First-principles data

When a neutral P vacancy in CaPt3P (I4mm) (25-atom cell, from the pure elements) is calculated with PBEsol, the formation enthalpy is 2.85 eV.
We ran PBEsol on a neutral $\mathrm{Cs_{i}}$ center in double perovskite cesium sodium iron chloride (Fm$\bar{3}$m, #225) (30-atom cell, from the pure elements) and found that its formation enthalpy is -0.64 eV.
We ran HSE06 on a neutral $\mathrm{Vac_{P}}$ center (site 1 of 4) in Ga$_4$Al$_3$P$_4$As$_3$ (Imm2, #44) (28-atom cell, from the pure elements) (remark: doubtful: it includes the strain energy of another functional's geometry) and found that its formation enthalpy is 4.49 eV.
When a neutral $\mathrm{Vac_{Zn}}$ center (site 2 of 3) in ordered Mg$_{0.125}$Zn$_{0.875}$O (I$\bar{4}$2m, #121) (32-atom cell, from the pure elements) is calculated with PBEsol, the formation enthalpy is 5.60 eV.
We ran vdW-DF3-opt1 on a neutral $\mathrm{Ti_{Ir}}$ center in Zr$_3$Ti$_2$Ir$_3$ (P6$_3$/mcm, #193) (32-atom cell, from the pure elements) (remark: doubtful: it includes the strain energy of another functional's geometry) and found that its formation enthalpy is 2.66 eV.
We ran vdW-DF2 on a neutral $\mathrm{O_{i}}$ center in La$_4$Zn$_2$In (R$\bar{3}$m, #166) (28-atom cell, from the pure elements) (remark: doubtful: it includes the strain energy of another functional's geometry) and found that its formation enthalpy is -5.05 eV.
We ran MACE-MPA-0 (machine-learned potential) on a neutral $\mathrm{Vac_{Y}}$ center in YBiO$_2$F$_2$ (P$\bar{4}$m2, #115) (24-atom cell, from the pure elements) (remark: doubtful) and found that its formation enthalpy is 9.94 eV.
When a neutral $\mathrm{Va_{V}}$ center (site 1 of 3) in V$_7$Ge (I4/mmm, #139) (32-atom cell, Ge-rich) is calculated with r2SCAN, the formation enthalpy is 1.62 eV.
When a neutral $\mathrm{Vac_{S}}$ center (site 4 of 6) in CdZn$_5$S$_6$ (Cm, #8) (48-atom cell, from the pure elements) is calculated with r2SCAN, the formation enthalpy is 3.87 eV.
We ran r2SCAN on a neutral $\mathrm{In_{Sc}}$ center (12-fold site) in Sc$_3$InO$_2$ (Pmmn, #59) (24-atom cell, from the pure elements) and found that its formation enthalpy is 2.64 eV.
We ran vdW-DF-cx on a neutral $\mathrm{Pt_{Bi}}$ center in Sr$_6$PtBi$_2$ (P$\bar{6}$2m, #189) (27-atom cell, from the pure elements) (remark: doubtful: it includes the strain energy of another functional's geometry) and found that its formation enthalpy is 1.06 eV.
When a neutral Se vacancy (site 1 of 3) in Cd5ZnS3Se3 (R3) (24-atom cell, from the pure elements) is calculated with HSE06 (remark: doubtful: it includes the strain energy of another functional's geometry), the formation enthalpy is 2.89 eV.
When a neutral $\mathrm{Vac_{Hg}}$ center (next to 3 S and 1 Se) in Hg$_3$S$_2$Se (Cm, #8) (36-atom cell, from the pure elements) is calculated with MACE-MPA-0+D3(BJ) (machine-learned potential), the formation enthalpy is 1.34 eV.
We ran PBEsol on a neutral $\mathrm{Vac_{Sb}}$ center (8-fold site) in CsKSb$_3$ (Fmmm, #69) (30-atom cell, from the pure elements) and found that its formation enthalpy is 0.98 eV.
We ran AM05 on a neutral $\mathrm{Hg_{Zn}}$ center (site 2 of 5) in ordered Hg$_{0.375}$Zn$_{0.625}$S (Pm, #6) (32-atom cell, from the pure elements) (remark: doubtful: it includes the strain energy of another functional's geometry) and found that its formation enthalpy is 0.73 eV.
We ran MACE-MPA-0 (machine-learned potential) on a neutral $\mathrm{La_{Au}}$ center in La$_2$AuGe (P2$_1$/m, #11) (32-atom cell, from the pure elements) and found that its formation enthalpy is 2.05 eV.
When a neutral $\mathrm{Vac_{W}}$ center in WMn$_2$Si (P4/mmm, #123) (32-atom cell, from the pure elements) is calculated with PBEsol, the formation enthalpy is 2.77 eV.
We ran MS0 on a neutral $\mathrm{Vac_{Si}}$ center in GeSi$_4$C$_4$Sn (I$\bar{4}$, #82) (40-atom cell, from the pure elements) (remark: doubtful: it includes the strain energy of another functional's geometry) and found that its formation enthalpy is 3.93 eV.
We ran PET-OMat-S (machine-learned potential) on a neutral $\mathrm{Vac_{Ni}}$ center (next to 4 Al, 5 Co and 3 Ni) in Co$_2$Ni$_3$Al$_2$ (C2/m, #12) (28-atom cell, from the pure elements) and found that its formation enthalpy is 1.66 eV.
When a neutral $\mathrm{Vac_{Ti}}$ center (13-fold site) in Ti$_4$CoAg (P4/mmm, #123) (24-atom cell, from the pure elements) is calculated with r2SCAN, the formation enthalpy is 3.42 eV.
We ran HSE06 on a neutral $\mathrm{H_{i}}$ center in Pt$_5$Al (P$\bar{6}$2m, #189) (36-atom cell, Al-rich) (remark: doubtful: it includes the strain energy of another functional's geometry) and found that its formation enthalpy is 0.49 eV.
We ran PBEsol on a neutral $\mathrm{Vac_{La}}$ center in Mg$_8$LaAg$_4$ (I4/mmm, #139) (52-atom cell, from the pure elements) and found that its formation enthalpy is 2.24 eV.
We ran PBEsol on a neutral $\mathrm{Ir_{Sb}}$ center in Y$_5$Ir$_2$Sb (Fmmm, #69) (32-atom cell, from the pure elements) and found that its formation enthalpy is 1.20 eV.
When a neutral $\mathrm{Ba_{i}}$ center in Ba$_2$IrPt$_3$Ge$_4$ (P$\bar{4}$m2, #115) (30-atom cell, from the pure elements) is calculated with HSE06 (remark: doubtful: it includes the strain energy of another functional's geometry), the formation enthalpy is 3.20 eV.